transition-state theory with Eckart tunneling on r²SCAN-D4//ωB97X-D3(BJ) run on gas-phase conversion of Pt(CH2CHCH2)2 to Pt(CH2CHCH2)(SiH3) via silylation by Si2H6 with release of SiH3CH2CHCH2 (remark: not checked against measurements; the pair may be trapped as a complex) finished: log10(k∞/cm³ molecule⁻¹ s⁻¹) at 100 °C = -20.5, log10(k∞/cm³ molecule⁻¹ s⁻¹) at 200 °C = -19.2, log10(k∞/cm³ molecule⁻¹ s⁻¹) at 300 °C = -18.4, log10(k∞/cm³ molecule⁻¹ s⁻¹) at 400 °C = -17.8
transition-state theory with Eckart tunneling on PW6B95-D3(BJ)//ωB97X-D3(BJ) run on gas-phase reaction HN(CH3)2 + cyclo[OSiH2OSiH2OSiH2OSiH2] → CH3N(CH3)SiH2OSiH2OSiH2OSiH2OH, second reactant: a molecular model of a siloxane ring of four Si; surface modeled: silica (remark: not checked against measurements) finished: log10(k∞/cm³ molecule⁻¹ s⁻¹) at 100 °C = -28.1, log10(k∞/cm³ molecule⁻¹ s⁻¹) at 200 °C = -25.4, log10(k∞/cm³ molecule⁻¹ s⁻¹) at 300 °C = -23.6, log10(k∞/cm³ molecule⁻¹ s⁻¹) at 400 °C = -22.2
transition-state theory with Eckart tunneling on r²SCAN-D4//ωB97X-D3(BJ) run on gas-phase protolysis Rh(C2H4)2Cp + HCl → Rh(C2H4)2Cl + CpH (remark: the same calculation in ωB97M-V missed its lab check on rates; a lower saddle may exist) finished: log10(k∞/cm³ molecule⁻¹ s⁻¹) at 100 °C = -25.1, log10(k∞/cm³ molecule⁻¹ s⁻¹) at 200 °C = -22.7, log10(k∞/cm³ molecule⁻¹ s⁻¹) at 300 °C = -21.0, log10(k∞/cm³ molecule⁻¹ s⁻¹) at 400 °C = -19.9
transition-state theory with Eckart tunneling on ωB97M-V//ωB97X-D3(BJ) run on gas-phase abstraction MoH2Cp2 + CH3 → MoHCp2 + CH4 (remark: not checked against measurements) finished: log10(k∞/cm³ molecule⁻¹ s⁻¹) at 100 °C = -13.2, log10(k∞/cm³ molecule⁻¹ s⁻¹) at 200 °C = -13.0, log10(k∞/cm³ molecule⁻¹ s⁻¹) at 300 °C = -12.8, log10(k∞/cm³ molecule⁻¹ s⁻¹) at 400 °C = -12.6
transition-state theory with Eckart tunneling on ωB97M-V//ωB97X-D3(BJ) run on gas-phase oxidative addition of H2O to MoCl4 to form MoH(OH)Cl4 (remark: this method missed its lab check on rates; needs a change of spin, so may be far slower; may be far slower at low pressure) finished: log10 of the high-pressure rate constant k∞ (cm³ molecule⁻¹ s⁻¹) on the singlet potential energy surface at T = 100 °C = -44.8, log10 of the high-pressure rate constant k∞ (cm³ molecule⁻¹ s⁻¹) on the singlet potential energy surface at T = 200 °C = -38.2, log10 of the high-pressure rate constant k∞ (cm³ molecule⁻¹ s⁻¹) on the singlet potential energy surface at T = 300 °C = -33.9, log10 of the high-pressure rate constant k∞ (cm³ molecule⁻¹ s⁻¹) on the singlet potential energy surface at T = 400 °C = -30.7
transition-state theory with Eckart tunneling on CCSD(T)//ωB97X-D3(BJ) run on gas-phase reaction HN(CH3)2 + cyclo[CH2SiH2CH2SiH2] → CH3N(CH3)SiH2CH2SiH2CH3, second reactant: a molecular model of a carbosilane ring of two Si; surface modeled: a low-k organosilicate (remark: not checked against measurements) finished: log10(k∞/cm³ molecule⁻¹ s⁻¹) at 100 °C = -28.6, log10(k∞/cm³ molecule⁻¹ s⁻¹) at 200 °C = -25.6, log10(k∞/cm³ molecule⁻¹ s⁻¹) at 300 °C = -23.7, log10(k∞/cm³ molecule⁻¹ s⁻¹) at 400 °C = -22.3
transition-state theory with Eckart tunneling on PBE0-D3(BJ)//ωB97X-D3(BJ) run on gas-phase oxidative addition Ir(Me-amd)(CO)2 + H2 → IrH2(Me-amd)(CO)2, Me-amd: N,N'-dimethylacetamidinate (remark: the same calculation in ωB97M-V missed its lab check on rates; may be far slower at low pressure) finished: log10(k∞/cm³ molecule⁻¹ s⁻¹) at 100 °C = -22.6, log10(k∞/cm³ molecule⁻¹ s⁻¹) at 200 °C = -20.4, log10(k∞/cm³ molecule⁻¹ s⁻¹) at 300 °C = -18.9, log10(k∞/cm³ molecule⁻¹ s⁻¹) at 400 °C = -17.8
transition-state theory with Eckart tunneling on PW6B95-D3(BJ)//ωB97X-D3(BJ) run on vapor-phase exchange reaction of NbI5 with SiH3N(CH3)2 yielding Nb(N(CH3)2)I4 and SiH3I (remark: not checked against measurements) finished: log10(k∞/cm³ molecule⁻¹ s⁻¹) at 100 °C = -21.9, log10(k∞/cm³ molecule⁻¹ s⁻¹) at 200 °C = -20.8, log10(k∞/cm³ molecule⁻¹ s⁻¹) at 300 °C = -20.1, log10(k∞/cm³ molecule⁻¹ s⁻¹) at 400 °C = -19.5
transition-state theory with Eckart tunneling on ωB97M-V//ωB97X-D3(BJ) run on formation of OsO2(HCOO)(OH) from OsO4 and HCHO via gas-phase addition (remark: not checked against measurements; may be far slower at low pressure) finished: log10(k∞/cm³ molecule⁻¹ s⁻¹) at 100 °C = -28.0, log10(k∞/cm³ molecule⁻¹ s⁻¹) at 200 °C = -24.9, log10(k∞/cm³ molecule⁻¹ s⁻¹) at 300 °C = -22.8, log10(k∞/cm³ molecule⁻¹ s⁻¹) at 400 °C = -21.3
transition-state theory with Eckart tunneling on PBE0-D3(BJ)//ωB97X-D3(BJ) run on gas-phase reaction HfCp2Cl2 + B(OH)(OSiH3)2 → Hf(OB(OSiH3)2)Cp2Cl + HCl, second reactant: a molecular model of boron's hydroxyl; surface modeled: silica (remark: not checked against measurements) finished: log10(k∞/cm³ molecule⁻¹ s⁻¹) at 100 °C = -20.2, log10(k∞/cm³ molecule⁻¹ s⁻¹) at 200 °C = -19.5, log10(k∞/cm³ molecule⁻¹ s⁻¹) at 300 °C = -19.1, log10(k∞/cm³ molecule⁻¹ s⁻¹) at 400 °C = -18.7
transition-state theory with Eckart tunneling on ωB97M-V//ωB97X-D3(BJ) run on vapor-phase conversion of AlH(CH3)2 and CH3 into AlH(CH2)(CH3) and CH4 by an abstraction mechanism finished: log10(k∞/cm³ molecule⁻¹ s⁻¹) at 100 °C = -18.8, log10(k∞/cm³ molecule⁻¹ s⁻¹) at 200 °C = -17.7, log10(k∞/cm³ molecule⁻¹ s⁻¹) at 300 °C = -16.8, log10(k∞/cm³ molecule⁻¹ s⁻¹) at 400 °C = -16.2
transition-state theory with Eckart tunneling on r²SCAN-D4//ωB97X-D3(BJ) run on gas-phase ligand exchange Cu(Me-amd) + BH3 → CuH + BH2N(C(CH3)(NCH3))(CH3), Me-amd: N,N'-dimethylacetamidinate (remark: not checked against measurements; in ωB97M-V at 300 °C it's limited by collisions, so only an upper bound; overstated, as the saddle lies below the reactants; the pair may be trapped as a complex) finished: log10(k∞/cm³ molecule⁻¹ s⁻¹) at 100 °C = -9.2, log10(k∞/cm³ molecule⁻¹ s⁻¹) at 200 °C = -9.2, log10(k∞/cm³ molecule⁻¹ s⁻¹) at 300 °C = -9.1, log10(k∞/cm³ molecule⁻¹ s⁻¹) at 400 °C = -9.1
transition-state theory with Eckart tunneling on PW6B95-D3(BJ)//ωB97X-D3(BJ) run on gas-phase reaction HfCpCl3 + Si(OCH3)(OSiH3)3 → Hf(CH3O)Cl3 + Si(OSiH3)3(cyclo[CHCHCHCHCH]), second reactant: a molecular model of a methoxy group; surface modeled: silica (remark: not checked against measurements; another of the model's groups binds in the highest saddle, which may lie too low) finished: log10(k∞/cm³ molecule⁻¹ s⁻¹) at 100 °C = -38.7, log10(k∞/cm³ molecule⁻¹ s⁻¹) at 200 °C = -34.4, log10(k∞/cm³ molecule⁻¹ s⁻¹) at 300 °C = -31.6, log10(k∞/cm³ molecule⁻¹ s⁻¹) at 400 °C = -29.5
transition-state theory with Eckart tunneling on r²SCAN-D4//ωB97X-D3(BJ) run on metathesis reaction SiH2I2 + Zn(C2H5)2 → SiHI2CH2CH3 + ZnH(C2H5) in the gas phase (remark: not checked against measurements) finished: log10(k∞/cm³ molecule⁻¹ s⁻¹) at 100 °C = -30.0, log10(k∞/cm³ molecule⁻¹ s⁻¹) at 200 °C = -26.9, log10(k∞/cm³ molecule⁻¹ s⁻¹) at 300 °C = -24.9, log10(k∞/cm³ molecule⁻¹ s⁻¹) at 400 °C = -23.4
transition-state theory with Eckart tunneling on PW6B95-D3(BJ)//ωB97X-D3(BJ) run on metathesis reaction GeCl4 + SiH3N(CH3)2 → GeCl3N(CH3)2 + SiH3Cl in the gas phase (remark: not checked against measurements; part of the path wasn't followed, so the barrier may be higher) finished: log10(k∞/cm³ molecule⁻¹ s⁻¹) at 100 °C = -23.7, log10(k∞/cm³ molecule⁻¹ s⁻¹) at 200 °C = -22.1, log10(k∞/cm³ molecule⁻¹ s⁻¹) at 300 °C = -21.0, log10(k∞/cm³ molecule⁻¹ s⁻¹) at 400 °C = -20.1
transition-state theory with Eckart tunneling on PBE0-D3(BJ)//ωB97X-D3(BJ) run on gas-phase reaction SiCl(CH3)3 + Si(O)(OSiH3)3 → SiCl(CH2)(CH3)2 + Si(OH)(OSiH3)3, second reactant: a molecular model of a non-bridging oxygen, which is an Si-O radical; surface modeled: silica (remark: not checked against measurements; overstated, as the saddle lies below the reactants) finished: log10(k∞/cm³ molecule⁻¹ s⁻¹) at 100 °C = -13.2, log10(k∞/cm³ molecule⁻¹ s⁻¹) at 200 °C = -13.9, log10(k∞/cm³ molecule⁻¹ s⁻¹) at 300 °C = -14.4, log10(k∞/cm³ molecule⁻¹ s⁻¹) at 400 °C = -14.7
transition-state theory with Eckart tunneling on r²SCAN-D4//ωB97X-D3(BJ) run on gas-phase reaction MoO2Br2 + SiCl(OSiH3)3 → MoO2BrCl + SiBr(OSiH3)3, second reactant: a molecular model of a chloride; surface modeled: silica (remark: not checked against measurements) finished: log10(k∞/cm³ molecule⁻¹ s⁻¹) at 100 °C = -34.6, log10(k∞/cm³ molecule⁻¹ s⁻¹) at 200 °C = -31.0, log10(k∞/cm³ molecule⁻¹ s⁻¹) at 300 °C = -28.6, log10(k∞/cm³ molecule⁻¹ s⁻¹) at 400 °C = -26.8
transition-state theory with Eckart tunneling on PW6B95-D3(BJ)//ωB97X-D3(BJ) run on gas-phase oxidative addition Pt(CH3)2(cod) + H2 → PtH2(CH3)2(cod), cod: 1,5-cyclooctadiene (remark: the same calculation in ωB97M-V missed its lab check on rates; may be far slower at low pressure) finished: log10(k∞/cm³ molecule⁻¹ s⁻¹) at 100 °C = -28.9, log10(k∞/cm³ molecule⁻¹ s⁻¹) at 200 °C = -25.4, log10(k∞/cm³ molecule⁻¹ s⁻¹) at 300 °C = -23.2, log10(k∞/cm³ molecule⁻¹ s⁻¹) at 400 °C = -21.5
transition-state theory with Eckart tunneling on PBE0-D3(BJ)//ωB97X-D3(BJ) run on gas-phase ligand exchange Mo(CH2CHCH2)Cp(CO)2 + Si2H6 → MoHCp(CO)2 + CH2CHCH2SiH2SiH3 (remark: not checked against measurements) finished: log10(k∞/cm³ molecule⁻¹ s⁻¹) at 100 °C = -36.5, log10(k∞/cm³ molecule⁻¹ s⁻¹) at 200 °C = -32.0, log10(k∞/cm³ molecule⁻¹ s⁻¹) at 300 °C = -29.0, log10(k∞/cm³ molecule⁻¹ s⁻¹) at 400 °C = -26.9
transition-state theory with Eckart tunneling on r²SCAN-D4//ωB97X-D3(BJ) run on gas-phase protolysis MoH2Cp2 + N2H4 → MoH(NH2NH)Cp2 + H2 (remark: the same calculation in ωB97M-V missed its lab check on rates; one step's saddle wasn't found in DFT) finished: log10(k∞/cm³ molecule⁻¹ s⁻¹) at 100 °C = -49.1, log10(k∞/cm³ molecule⁻¹ s⁻¹) at 200 °C = -41.8, log10(k∞/cm³ molecule⁻¹ s⁻¹) at 300 °C = -36.9, log10(k∞/cm³ molecule⁻¹ s⁻¹) at 400 °C = -33.5
transition-state theory with Eckart tunneling on ωB97M-V//ωB97X-D3(BJ) run on metathesis reaction MoF6 + SiH(CH3)3 → MoHF5 + SiF(CH3)3 in the gas phase (remark: not checked against measurements; part of the path wasn't followed, so the barrier may be higher) finished: log10(k∞/cm³ molecule⁻¹ s⁻¹) at 100 °C = -22.7, log10(k∞/cm³ molecule⁻¹ s⁻¹) at 200 °C = -21.0, log10(k∞/cm³ molecule⁻¹ s⁻¹) at 300 °C = -19.8, log10(k∞/cm³ molecule⁻¹ s⁻¹) at 400 °C = -19.0
transition-state theory with Eckart tunneling on CCSD(T)//ωB97X-D3(BJ) run on gas-phase conversion of SiH2I2 to SiH3SiH2I via silylation by SiH4 with release of HI (remark: not checked against measurements; its basis overbinds saddles with such heavy atoms, so the barrier is probably too low) finished: log10(k∞/cm³ molecule⁻¹ s⁻¹) at 100 °C = -42.1, log10(k∞/cm³ molecule⁻¹ s⁻¹) at 200 °C = -35.8, log10(k∞/cm³ molecule⁻¹ s⁻¹) at 300 °C = -31.7, log10(k∞/cm³ molecule⁻¹ s⁻¹) at 400 °C = -28.8
transition-state theory with Eckart tunneling on r²SCAN-D4//ωB97X-D3(BJ) run on gas-phase proton-transfer reaction TiCl4 + H2O2 → Ti(OOH)Cl3 + HCl (remark: the same calculation in ωB97M-V missed its lab check on rates) finished: log10(k∞/cm³ molecule⁻¹ s⁻¹) at 100 °C = -15.4, log10(k∞/cm³ molecule⁻¹ s⁻¹) at 200 °C = -15.1, log10(k∞/cm³ molecule⁻¹ s⁻¹) at 300 °C = -14.9, log10(k∞/cm³ molecule⁻¹ s⁻¹) at 400 °C = -14.7
transition-state theory with Eckart tunneling on r²SCAN-D4//ωB97X-D3(BJ) run on gas-phase reaction Si(CH3)3(OCH3) + Si(OH)2(OSiH3)2 → Si(CH3)3(OSi(OH)(OSiH3)2) + CH3OH, second reactant: a molecular model of a geminal silanol; surface modeled: silica (remark: not checked against measurements) finished: log10(k∞/cm³ molecule⁻¹ s⁻¹) at 100 °C = -30.0, log10(k∞/cm³ molecule⁻¹ s⁻¹) at 200 °C = -27.3, log10(k∞/cm³ molecule⁻¹ s⁻¹) at 300 °C = -25.5, log10(k∞/cm³ molecule⁻¹ s⁻¹) at 400 °C = -24.2